First-principles data

Mg2In6Ga [C2/m] / DFT-r2SCAN / N(EF): 0.40 per eV per atom
IrAsBr2 [P3m1] / r2SCAN+rVV10 / bromine 4p occupation number per atom: 5.2 / occupied Br 4p band center relative to the valence band maximum: -2.56 eV
YbZr2H7 [I4mm] / DFT-r2SCAN / N(EF): 0.096 per eV per atom
CdSb2 [Pna21] / r2SCAN+rVV10 / hole effective mass along the a axis: 0.39 m₀ / c-axis hole mass mh,c: 0.50 m₀ / hole mass along the b-axis: 0.82 m₀
Ni2GeP [Pbcm] / DFT-r2SCAN / avg. Bader charge (Ni): 0.03 e / avg. Bader charge (Ge): 0.22 e / avg. Bader charge (P): -0.28 e
La4PtTe2S [P2/m] / r2SCAN+rVV10 / formation energy: -1.82 eV atom⁻¹
Mn3C [Cmcm] / DFT-r2SCAN (remark: metallic, and in good metals electrons carry most of the heat) / B/G ratio: 1.43 / longitudinal elastic wave velocity (vl): 5.54 km s⁻¹ / shear sound velocity: 3.34 km s⁻¹ / mean acoustic wave velocity: 3.69 km s⁻¹ / Debye temperature θD: 500 K / κ_min: 1.4 W/mK
Sr4RhZn3 [Pmm2] / DFT-r2SCAN / second-order elastic constant C11: 58.3 GPa / second-order elastic constant C12: 16.7 GPa / second-order elastic constant C13: 23.3 GPa / second-order elastic constant C22: 45.5 GPa / second-order elastic constant C23: 25.4 GPa / second-order elastic constant C33: 33.2 GPa
Pb2SnO4 [P42/mbc] / DFT-r2SCAN / lead 6s occupation number per atom: 1.7 / occupied Pb 6s band center relative to the valence band maximum: -5.66 eV / lead 6p occupation number per atom: 1.1 / occupied Pb 6p band center relative to the valence band maximum: -2.54 eV / tin 5s occupation number per atom: 0.7 / occupied Sn 5s band center relative to the valence band maximum: -6.54 eV
Rb10O3Br4 [I4/mmm] / r2SCAN+rVV10 shifted to the HSE06 gap / calculated absorption onset relative to the band gap: 0.17 eV / E_onset (direct absorption, α = 10/μm): 5.66 eV / α at 589 nm (direct transitions only): 1.7 per μm / η_max of an ideal 0.5 μm thick solar cell (direct transitions only): 21.8 %
C18H12N4O4 [P-1] / r2SCAN+rVV10 / formation energy: -0.17 eV atom⁻¹
C5H8N4O6 [P-1] / DFT-HSE06 / calculated Eg: 3.17 eV